Relaxed structures from a DFT study of Hf on Si's site near the interface of orthorhombic Hf0.5Zr0.5O2(100) on amorphous SiO2

They can include metastable forms and reference structures, such as a clean host or a free molecule. Learned potentials proposed many of the starting structures, and made any amorphous part.

A periodic cell (Hf26O174Si36Zr25, charge +2), relaxed in r2SCAN:
261
Lattice="11.3069 0 0 0.0483 11.343 0 0 0 25.8547" pbc="T T T"
O 2.842 5.965 0.013
O 6.764 0.985 0.117
O 8.697 5.677 0.064
O 0.044 10.08 0.095
O 4.892 7.615 0.174
O 7.261 8.728 0.23
O 9.319 1.79 0.339
O 2.608 11.035 0.291
O 4.887 4.095 0.365
O 0.277 6.35 0.464
Zr 2.291 1.732 1.075
Zr 9.132 3.984 1.082
Zr 4.697 5.831 1.216
Zr 0.053 8.354 1.176
Hf 3.589 9.327 1.177
Zr 6.855 10.626 1.243
Hf 5.914 2.736 1.327
Hf 8.303 7.276 1.332
Hf 10.464 0.455 1.412
Hf 1.473 5.021 1.361
O 4.218 1.556 1.634
O 11.059 3.787 1.703
O 8.812 10.649 1.71
O 6.603 6.145 1.827
O 1.919 8.347 1.927
O 0.918 1.015 2.449
O 7.695 3.264 2.438
O 5.355 10.026 2.413
O 3.156 5.494 2.537
O 9.957 7.802 2.537
O 2.06 3.278 2.553
O 8.888 5.537 2.643
O 6.46 0.995 2.714
O 4.223 7.833 2.677
O 11.054 10.118 2.686
O 7.536 8.57 2.943
O 3.011 10.67 2.945
O 9.809 1.621 3.037
O 5.292 3.988 2.977
O 0.783 6.093 3.046
Zr 4.632 0.448 3.621
Zr 0.224 2.79 3.659
Zr 7.065 5.074 3.676
Zr 2.503 7.328 3.725
Zr 9.282 9.604 3.716
Hf 7.959 1.755 4.032
Hf 5.726 8.53 3.974
Hf 1.256 10.804 4.008
Hf 3.497 4.006 4.061
Hf 10.305 6.255 4.064
O 3.561 1.942 4.442
O 10.356 4.186 4.498
O 5.847 6.48 4.476
O 1.303 8.758 4.523
O 8.126 11.046 4.481
O 0.527 1.229 5.01
O 5.09 10.295 5.011
O 7.317 3.506 5.059
O 2.822 5.75 5.094
O 9.602 8.033 5.058
O 6.226 1.241 5.331
O 1.712 3.497 5.253
O 8.508 5.772 5.253
O 3.979 8.041 5.275
O 10.755 10.326 5.279
O 9.206 1.964 5.725
O 4.727 4.197 5.722
O 0.227 6.479 5.728
O 7.005 8.767 5.662
O 2.521 11.043 5.675
Zr 2.332 1.753 6.317
Zr 9.115 4.029 6.347
Zr 4.605 6.305 6.333
Zr 0.093 8.586 6.324
Zr 6.881 10.84 6.308
Hf 10.379 0.583 6.641
Hf 8.144 7.378 6.632
Hf 3.676 9.648 6.639
Hf 5.886 2.822 6.697
Hf 1.388 5.083 6.684
O 6.458 6.186 7.114
O 1.954 8.528 7.134
O 4.164 1.689 7.179
O 10.971 3.938 7.159
O 8.706 10.787 7.162
O 0.851 1.081 7.597
O 7.649 3.388 7.734
O 3.166 5.621 7.697
O 9.915 7.907 7.654
O 5.431 10.196 7.659
O 8.793 5.649 7.873
O 4.303 7.943 7.87
O 11.051 10.179 7.851
O 6.552 1.122 7.995
O 2.011 3.353 7.958
O 7.529 8.528 8.322
O 9.781 1.72 8.413
O 5.255 3.908 8.43
O 0.774 6.224 8.353
O 3.082 10.786 8.368
Zr 2.528 7.403 8.915
Zr 9.228 9.706 8.928
Zr 4.774 0.609 9
Zr 0.192 2.86 8.988
Zr 6.958 5.179 8.962
Hf 10.235 6.381 9.216
Hf 1.242 10.793 9.178
Hf 5.723 8.671 9.319
Hf 7.955 1.895 9.397
Hf 3.442 4.001 9.392
O 5.714 6.575 9.689
O 1.223 8.738 9.657
O 10.309 4.323 9.823
O 3.546 1.936 9.997
O 8.3 11.25 9.968
O 0.64 1.188 10.125
O 9.622 8.126 10.247
O 2.746 5.799 10.279
O 5.176 10.431 10.269
O 7.315 3.674 10.441
O 8.429 5.951 10.441
O 10.73 10.357 10.387
O 3.909 8.176 10.547
O 6.206 1.423 10.668
O 1.627 3.522 10.652
O 7.058 8.932 10.937
O 11.327 6.523 11.036
O 4.678 4.273 11.074
O 2.278 10.813 11.135
O 9.192 2.187 11.162
Zr 9.048 4.267 11.547
Zr 4.464 6.383 11.483
Zr 0.151 8.644 11.477
Zr 2.199 1.529 11.55
Hf 10.037 0.398 11.701
Zr 6.757 10.932 11.728
Hf 1.263 5.265 11.898
Hf 8.258 7.545 11.873
Hf 5.909 3.02 12.176
O 6.396 6.401 12.169
O 1.85 8.191 12.299
Hf 3.364 9.482 12.357
O 10.9 3.998 12.494
O 0.301 1.479 12.636
O 8.493 11.101 12.603
O 3.034 5.814 12.888
O 9.906 8.184 12.908
O 3.495 0.98 12.989
O 11.011 10.32 12.966
O 8.783 5.802 13.055
O 5.178 10.369 13.117
O 6.099 1.246 13.199
O 4.617 7.767 13.194
O 1.912 3.284 13.307
O 7.448 3.814 13.269
Si 0.297 2.884 13.419
O 7.296 8.318 13.535
O 4.543 3.423 13.616
Si 6.11 7.27 13.587
Si 4.8 0.475 13.832
O 0.816 5.858 13.807
Si 10.345 9.287 14.046
Si 7.79 5.163 14.203
O 2.686 9.863 14.192
Si 3.175 3.512 14.438
Si 2.286 6.139 14.381
O 6.461 6.049 14.627
O 10.968 2.744 14.839
O 0.298 8.715 14.862
O 9.198 9.634 15.126
O 2.9 4.893 15.226
Si 1.86 8.957 15.235
O 2.526 7.467 15.254
O 4.722 0.593 15.456
O 2.878 2.341 15.516
O 8.6 4.987 15.585
O 0.254 0.368 15.964
Si 11 1.863 16.19
Si 4.1 1.774 16.414
O 5.141 3.03 16.529
O 9.425 7.393 16.487
O 9.45 1.788 16.625
Si 9.196 8.999 16.635
O 1.753 9.663 16.717
Si 9.315 5.813 16.805
O 10.74 5.102 17.079
Si 0.493 10.596 17.15
O 0.559 2.729 17.245
O 7.797 9.254 17.446
O 10.431 9.739 17.395
O 7.436 3.062 17.725
Si 5.942 3.631 17.801
O 3.636 1.382 17.932
Si 8.766 2.237 18.016
O 6.011 5.25 17.95
Si 11.146 3.902 18.098
O 8.554 5.615 18.213
O 0.688 0.165 18.486
O 8.369 0.873 18.769
O 9.853 3.175 18.798
Si 7.192 9.018 18.946
Si 7.153 5.87 18.954
O 5.209 3.059 19.121
O 0.873 4.48 19.17
O 7.148 7.441 19.257
O 5.659 9.453 19.293
Si 4.052 1.973 19.409
O 1.61 7.078 19.372
O 0.568 9.414 19.815
O 8.123 9.872 19.968
Si 0.391 11.003 19.985
Si 8.62 0.041 20.117
Si 1.467 5.638 20.088
O 3.207 9.121 20.063
Si 1.763 8.442 20.231
O 4.661 0.799 20.325
O 6.995 5.069 20.35
O 2.953 2.687 20.402
O 10.179 0.02 20.483
O 2.939 5.256 20.634
Si 4.736 9.106 20.586
O 1.326 0.261 21.116
O 7.891 0.86 21.281
O 5.072 7.676 21.294
Si 3.311 3.912 21.438
O 0.522 5.78 21.399
O 4.884 3.894 21.711
Si 6.361 4.544 21.734
O 1.468 8.166 21.809
O 4.927 10.149 21.824
Si 4.676 0.403 21.896
O 7.316 3.338 22.243
Si 0.545 7.011 22.448
Si 7.301 1.738 22.462
Si 1.723 0.617 22.624
O 3.321 0.804 22.686
O 5.813 1.173 22.74
O 6.229 5.81 22.751
Si 5.289 7.13 22.799
O 2.541 3.934 22.891
O 10.341 7.177 22.971
O 1.024 1.947 23.247
O 3.863 6.859 23.532
O 6.09 8.224 23.714
O 1.35 10.783 23.672
O 8.219 1.46 23.775
Si 1.468 3.333 23.945
O 1.284 6.73 23.9
O 0.156 4.399 23.952
O 10.199 4.159 24.68
Hf 10.315 6.264 24.74
Si 2.707 7.087 24.658
Si 5.866 8.636 25.237
Si 7.973 1.855 25.29
O 2.569 8.56 25.309
Si 1.223 10.949 25.258
O 1.963 3.289 25.527
O 7.443 3.33 25.698
O 5.224 10.064 25.669
O 0.585 1.064 25.767
O 9.745 7.936 25.79

A periodic cell (Hf26O174Si36Zr25, charge +2), relaxed in r2SCAN:
261
Lattice="11.3069 0 0 0.0483 11.343 0 0 0 25.8547" pbc="T T T"
O 6.783 0.942 0.115
O 8.969 5.464 0.052
O 4.91 7.564 0.133
O 11.344 10.074 0.062
O 7.281 8.67 0.226
O 9.341 1.788 0.298
O 2.605 11.019 0.282
O 4.867 4.04 0.368
O 0.391 6.413 0.478
Zr 2.296 1.726 1.07
Zr 0.062 8.34 1.14
Zr 9.129 3.85 1.223
Zr 4.716 5.794 1.194
Hf 3.591 9.316 1.177
Zr 6.867 10.579 1.242
Hf 5.894 2.701 1.346
Hf 1.497 4.982 1.284
Hf 8.357 7.187 1.288
Hf 10.473 0.439 1.41
O 4.219 1.513 1.644
O 11.088 3.759 1.673
O 6.657 6.044 1.743
O 8.82 10.638 1.7
O 1.921 8.363 1.936
O 5.361 9.995 2.417
O 0.915 0.993 2.454
O 7.65 3.221 2.504
O 3.154 5.47 2.497
O 9.97 7.762 2.513
O 2.072 3.249 2.566
O 4.237 7.796 2.65
O 6.46 0.953 2.72
O 8.893 5.493 2.661
O 11.047 10.106 2.681
O 7.549 8.509 2.902
O 3.017 10.648 2.942
O 9.792 1.667 2.988
O 5.282 3.978 2.975
O 0.799 6.045 3.054
Zr 4.629 0.421 3.622
Zr 0.254 2.773 3.66
Zr 7.064 5.049 3.69
Zr 2.5 7.297 3.695
Zr 9.28 9.557 3.697
Hf 5.732 8.507 3.957
Hf 1.256 10.775 4.003
Hf 7.951 1.72 4.054
Hf 3.494 3.992 4.051
Hf 10.334 6.226 4.054
O 3.576 1.926 4.449
O 5.848 6.459 4.446
O 10.363 4.158 4.492
O 1.308 8.73 4.519
O 8.14 11.01 4.472
O 0.527 1.208 5.004
O 9.615 8.004 5.045
O 5.101 10.27 5.01
O 7.314 3.486 5.076
O 2.829 5.73 5.083
O 6.241 1.212 5.345
O 1.717 3.475 5.257
O 8.514 5.746 5.255
O 3.989 8.02 5.258
O 10.762 10.302 5.277
O 7.021 8.74 5.639
O 9.215 1.94 5.719
O 4.731 4.182 5.719
O 0.23 6.455 5.733
O 2.529 11.025 5.666
Zr 2.341 1.731 6.315
Zr 9.12 4.009 6.347
Zr 4.606 6.286 6.324
Zr 0.1 8.564 6.318
Zr 6.888 10.805 6.309
Hf 10.389 0.56 6.638
Hf 8.155 7.354 6.624
Hf 3.682 9.624 6.63
Hf 5.888 2.806 6.701
Hf 1.394 5.064 6.683
O 6.462 6.169 7.103
O 1.961 8.508 7.128
O 4.167 1.674 7.183
O 10.976 3.922 7.158
O 8.712 10.772 7.16
O 0.858 1.063 7.596
O 9.919 7.89 7.649
O 7.654 3.37 7.737
O 3.171 5.606 7.692
O 5.435 10.177 7.657
O 8.797 5.632 7.872
O 4.31 7.926 7.862
O 11.057 10.161 7.85
O 6.552 1.106 8.006
O 2.015 3.337 7.96
O 7.532 8.517 8.309
O 9.785 1.706 8.41
O 5.26 3.895 8.43
O 0.78 6.208 8.354
O 3.086 10.768 8.362
Zr 2.534 7.389 8.91
Zr 9.232 9.693 8.927
Zr 4.775 0.592 9.003
Zr 0.193 2.846 8.987
Zr 6.962 5.165 8.959
Hf 10.241 6.367 9.213
Hf 1.247 10.781 9.177
Hf 5.729 8.657 9.315
Hf 7.959 1.881 9.398
Hf 3.445 3.986 9.392
O 5.719 6.563 9.683
O 1.232 8.726 9.655
O 10.314 4.311 9.824
O 3.551 1.923 9.998
O 8.31 11.238 9.968
O 0.639 1.175 10.129
O 9.628 8.113 10.243
O 2.75 5.785 10.276
O 5.18 10.416 10.272
O 7.317 3.663 10.441
O 8.433 5.94 10.438
O 10.736 10.344 10.384
O 3.913 8.163 10.54
O 6.213 1.408 10.68
O 1.63 3.51 10.652
O 7.069 8.924 10.928
O 11.332 6.512 11.035
O 4.682 4.262 11.075
O 2.287 10.807 11.132
O 9.198 2.179 11.161
Zr 9.05 4.258 11.546
Zr 4.468 6.372 11.479
Zr 0.157 8.633 11.473
Zr 2.199 1.522 11.552
Hf 10.045 0.391 11.696
Zr 6.76 10.921 11.737
Hf 1.268 5.255 11.899
Hf 8.265 7.537 11.868
Hf 5.91 3.009 12.181
O 6.4 6.403 12.163
O 1.855 8.187 12.299
Hf 3.37 9.475 12.353
O 10.9 3.993 12.5
O 0.302 1.476 12.645
O 8.5 11.097 12.601
O 3.038 5.813 12.886
O 9.91 8.182 12.908
O 3.497 0.983 12.992
O 11.023 10.316 12.959
O 8.784 5.798 13.054
O 5.176 10.368 13.124
O 6.1 1.24 13.214
O 4.62 7.767 13.186
O 1.914 3.287 13.305
O 7.448 3.811 13.269
Si 0.3 2.882 13.427
O 7.299 8.323 13.527
O 4.544 3.422 13.619
Si 6.113 7.274 13.579
Si 4.796 0.474 13.842
O 0.82 5.861 13.805
Si 10.353 9.289 14.041
Si 7.787 5.163 14.2
O 2.689 9.866 14.186
Si 3.175 3.516 14.438
Si 2.29 6.144 14.379
O 6.459 6.052 14.62
O 10.989 2.759 14.857
O 0.303 8.718 14.864
O 9.213 9.653 15.124
O 2.904 4.899 15.225
Si 1.864 8.964 15.234
O 2.529 7.472 15.253
O 4.703 0.594 15.467
O 2.866 2.348 15.518
O 8.589 4.991 15.586
O 0.244 0.393 15.994
Si 10.994 1.891 16.216
Si 4.085 1.782 16.422
O 5.138 3.03 16.519
O 9.417 7.407 16.473
O 9.437 1.834 16.636
Si 9.208 9.015 16.63
O 1.76 9.68 16.712
Si 9.299 5.829 16.801
O 10.722 5.118 17.081
Si 0.5 10.607 17.161
O 0.543 2.753 17.285
O 7.816 9.29 17.44
O 10.45 9.733 17.402
O 7.4 3.066 17.769
Si 5.913 3.662 17.791
O 3.607 1.422 17.946
O 6.001 5.283 17.89
Si 8.745 2.258 18.033
Si 11.115 3.932 18.119
O 8.535 5.644 18.209
O 0.702 0.156 18.508
O 8.38 0.88 18.776
O 9.823 3.205 18.819
Si 7.119 5.902 18.922
Si 7.221 9.055 18.943
O 5.134 3.151 19.111
O 0.815 4.543 19.202
O 7.106 7.475 19.22
O 1.628 7.138 19.343
O 5.718 9.563 19.307
Si 4 2.048 19.42
O 3.257 9.2 19.927
O 0.577 9.447 19.913
O 8.187 9.868 19.968
Si 0.399 11.046 20.021
Si 8.629 0.056 20.131
Si 1.43 5.713 20.083
Si 1.84 8.508 20.182
O 4.633 0.894 20.345
O 6.919 5.095 20.305
O 2.894 2.757 20.41
O 10.186 0.071 20.509
Si 4.75 9.194 20.557
O 2.872 5.315 20.683
O 1.326 0.348 21.131
O 7.864 0.857 21.285
O 5.067 7.758 21.262
O 0.453 5.949 21.375
Si 3.237 3.96 21.486
O 4.821 3.939 21.732
Si 6.309 4.574 21.701
O 1.712 8.218 21.794
O 4.852 10.22 21.817
Si 4.631 0.479 21.911
O 7.273 3.363 22.186
Si 7.275 1.769 22.445
Si 0.71 7.142 22.411
Si 1.691 0.725 22.648
O 3.293 0.913 22.71
O 6.217 5.851 22.704
O 5.796 1.203 22.758
Si 5.297 7.181 22.756
O 2.448 3.994 22.918
O 9.542 6.526 22.876
O 10.518 7.66 22.973
O 0.963 2.025 23.283
O 3.874 6.893 23.487
O 6.097 8.26 23.687
O 1.346 10.84 23.659
O 8.204 1.535 23.76
O 1.319 6.723 23.864
Si 1.344 3.442 24.008
O 0.053 4.375 24.308
Si 2.755 7.075 24.65
Hf 10.411 6.167 24.674
Si 5.888 8.604 25.228
Si 1.22 10.959 25.248
Si 7.959 1.848 25.293
O 2.578 8.538 25.31
O 2.008 3.285 25.566
O 5.245 10.027 25.683
O 0.585 1.064 25.781
O 7.434 3.306 25.766
O 2.892 5.921 25.811
O 9.755 7.849 25.77

A periodic cell (Hf26O174Si36Zr25), relaxed in r2SCAN:
261
Lattice="11.3069 0 0 0.0483 11.343 0 0 0 25.8547" pbc="T T T"
O 2.848 5.924 0.042
O 11.244 10.084 0.01
O 6.461 0.991 0.085
O 8.528 5.732 0.214
O 4.845 7.57 0.201
O 7.191 8.772 0.227
O 4.914 4.071 0.342
O 9.421 1.957 0.363
O 0.174 6.308 0.418
O 2.479 10.889 0.386
Zr 2.365 1.756 0.932
Hf 5.984 2.598 1.138
Zr 11.299 8.361 1.09
Hf 3.546 9.269 1.135
Zr 6.787 10.768 1.122
Zr 9.033 4.057 1.282
Hf 1.42 4.989 1.306
Zr 4.665 5.747 1.255
Hf 10.426 0.509 1.363
Hf 8.198 7.374 1.379
O 8.762 10.697 1.702
O 4.18 1.588 1.773
O 10.97 3.889 1.803
O 6.522 6.243 1.913
O 1.841 8.318 1.887
O 0.851 1.045 2.423
O 5.308 10.055 2.354
O 2.014 3.294 2.528
O 7.564 3.29 2.466
O 3.061 5.524 2.533
O 9.915 7.84 2.499
O 11.024 10.134 2.642
O 6.457 1.006 2.706
O 8.778 5.598 2.748
O 4.15 7.866 2.707
O 9.741 1.681 3.032
O 5.196 4.147 2.988
O 7.503 8.587 3.018
O 2.973 10.661 2.998
O 0.708 6.139 3.062
Zr 4.575 0.488 3.562
Zr 0.196 2.811 3.619
Zr 6.935 5.125 3.713
Zr 2.414 7.344 3.697
Zr 9.242 9.657 3.663
Hf 5.654 8.595 3.949
Hf 7.905 1.781 4.029
Hf 3.437 4.033 4.03
Hf 1.2 10.85 3.953
Hf 10.261 6.289 4.062
O 3.517 1.972 4.477
O 10.31 4.216 4.526
O 5.796 6.562 4.539
O 1.235 8.789 4.513
O 8.094 11.08 4.504
O 0.481 1.259 5.006
O 9.558 8.073 5.043
O 5.048 10.332 5.007
O 7.27 3.535 5.075
O 2.774 5.777 5.096
O 6.181 1.276 5.335
O 1.653 3.525 5.261
O 8.452 5.806 5.305
O 3.909 8.083 5.286
O 10.696 10.367 5.255
O 9.156 1.996 5.742
O 4.689 4.242 5.725
O 6.942 8.808 5.693
O 2.448 11.068 5.693
O 0.176 6.514 5.752
Zr 2.292 1.775 6.289
Zr 9.079 4.063 6.329
Zr 4.554 6.351 6.317
Zr 0.048 8.626 6.286
Zr 6.838 10.867 6.287
Hf 10.342 0.612 6.606
Hf 8.096 7.416 6.612
Hf 3.627 9.684 6.611
Hf 5.843 2.86 6.678
Hf 1.344 5.109 6.668
O 6.406 6.231 7.141
O 1.904 8.558 7.138
O 4.121 1.728 7.193
O 10.929 3.974 7.181
O 8.663 10.824 7.173
O 0.797 1.119 7.591
O 9.868 7.946 7.65
O 7.602 3.422 7.741
O 3.117 5.649 7.7
O 5.381 10.232 7.659
O 11.016 10.208 7.83
O 8.752 5.681 7.891
O 4.256 7.978 7.88
O 6.514 1.15 7.997
O 1.972 3.38 7.967
O 7.492 8.566 8.346
O 9.742 1.75 8.426
O 5.216 3.945 8.438
O 0.734 6.251 8.366
O 3.041 10.825 8.373
Zr 6.918 5.217 8.946
Zr 2.48 7.428 8.895
Zr 9.196 9.736 8.901
Zr 4.731 0.639 8.978
Zr 0.152 2.884 8.971
Hf 1.198 10.827 9.148
Hf 10.192 6.419 9.201
Hf 5.679 8.705 9.304
Hf 7.914 1.93 9.373
Hf 3.402 4.034 9.374
O 5.674 6.614 9.703
O 1.187 8.77 9.654
O 10.286 4.356 9.84
O 3.517 1.968 10.008
O 8.27 11.279 9.984
O 0.623 1.214 10.113
O 9.587 8.159 10.249
O 2.71 5.826 10.278
O 5.136 10.462 10.269
O 7.282 3.704 10.441
O 8.392 5.983 10.44
O 10.696 10.388 10.369
O 3.87 8.209 10.56
O 6.172 1.456 10.656
O 1.591 3.546 10.667
O 11.293 6.554 11.039
O 7.005 8.954 10.96
O 4.648 4.302 11.073
O 2.242 10.834 11.13
O 9.15 2.212 11.164
Zr 2.167 1.548 11.538
Zr 9.022 4.291 11.528
Zr 4.436 6.409 11.473
Zr 0.126 8.675 11.458
Hf 9.981 0.417 11.678
Zr 6.731 10.963 11.702
Hf 1.219 5.28 11.88
Hf 8.225 7.572 11.863
Hf 5.885 3.047 12.142
O 6.371 6.402 12.175
O 1.82 8.225 12.3
Hf 3.344 9.511 12.318
O 10.859 4.009 12.519
O 0.257 1.488 12.612
O 8.461 11.11 12.612
O 2.996 5.81 12.872
O 9.882 8.203 12.903
O 3.46 0.976 12.991
O 8.762 5.822 13.04
O 10.986 10.344 12.95
O 5.162 10.38 13.104
O 6.072 1.267 13.17
O 4.595 7.765 13.2
O 1.871 3.263 13.329
O 7.423 3.825 13.264
Si 0.254 2.877 13.418
O 4.508 3.419 13.6
Si 6.087 7.268 13.589
O 7.277 8.311 13.557
Si 4.783 0.488 13.809
O 0.783 5.857 13.808
Si 10.338 9.305 14.028
Si 7.777 5.174 14.182
O 2.694 9.866 14.182
Si 3.15 3.499 14.432
Si 2.261 6.123 14.361
O 6.448 6.046 14.635
O 10.922 2.678 14.838
O 0.296 8.731 14.84
O 9.207 9.652 15.129
O 2.871 4.882 15.217
O 2.52 7.449 15.228
Si 1.867 8.94 15.198
O 4.751 0.619 15.437
O 2.886 2.338 15.534
O 8.624 4.999 15.545
O 0.318 0.309 15.95
Si 11.024 1.785 16.179
Si 4.137 1.794 16.403
O 5.143 3.086 16.502
O 9.469 7.39 16.452
Si 9.216 8.991 16.621
O 9.498 1.625 16.673
O 1.783 9.59 16.704
Si 9.369 5.805 16.752
O 10.79 5.073 17.013
Si 0.541 10.535 17.139
O 0.577 2.679 17.214
O 7.806 9.233 17.422
O 10.455 9.714 17.397
O 7.519 3.115 17.514
Si 6.022 3.641 17.743
O 3.737 1.369 17.927
Si 8.77 2.236 17.977
Si 11.181 3.876 18.045
O 6.082 5.25 17.994
O 8.635 5.615 18.172
O 0.793 0.068 18.477
O 9.869 3.175 18.739
O 8.21 0.993 18.823
Si 7.164 8.997 18.911
Si 7.262 5.866 18.958
O 5.401 2.974 19.068
O 0.926 4.432 19.11
O 5.584 9.283 19.218
O 7.26 7.434 19.265
Si 4.225 1.921 19.4
O 1.619 7.008 19.476
O 0.584 9.357 19.911
O 8.002 9.934 19.929
Si 0.407 10.955 19.97
Si 8.573 0.071 20.091
Si 1.455 5.535 20.132
O 4.875 0.742 20.278
O 3.185 9.05 20.271
O 10.2 11.324 20.279
O 3.13 2.626 20.397
O 7.207 5.086 20.365
Si 1.735 8.354 20.376
Si 4.769 9 20.606
O 2.9 5.163 20.733
O 1.242 0.284 21.122
O 5.105 7.57 21.305
O 8.007 0.826 21.371
O 0.43 5.605 21.384
Si 3.461 3.843 21.461
O 5.049 3.931 21.499
Si 6.498 4.557 21.712
O 5.164 10.074 21.76
Si 4.836 0.318 21.851
O 1.351 7.997 21.915
O 7.407 3.339 22.251
O 3.398 0.591 22.488
Si 7.399 1.74 22.522
Si 0.481 6.769 22.512
Si 1.795 0.591 22.599
O 5.91 1.144 22.743
O 6.296 5.769 22.775
Si 5.294 7.05 22.832
O 2.962 3.809 23.009
O 10.281 6.942 23.039
O 1.266 2.009 23.188
O 3.856 6.762 23.523
O 6.065 8.155 23.741
O 1.382 10.784 23.659
O 8.435 1.628 23.766
O 1.29 6.348 23.872
Si 2.269 2.888 24.168
Si 2.654 6.944 24.63
O 9.774 4.002 24.724
Hf 10.096 6.122 24.84
Si 8.779 2.698 24.903
O 3.216 1.847 24.957
O 2.433 8.424 25.231
Si 1.18 10.936 25.245
Si 5.795 8.602 25.253
O 1.629 3.584 25.549
O 5.078 10.003 25.6
O 0.563 1.056 25.719
O 7.507 3.37 25.684
O 9.653 7.899 25.744
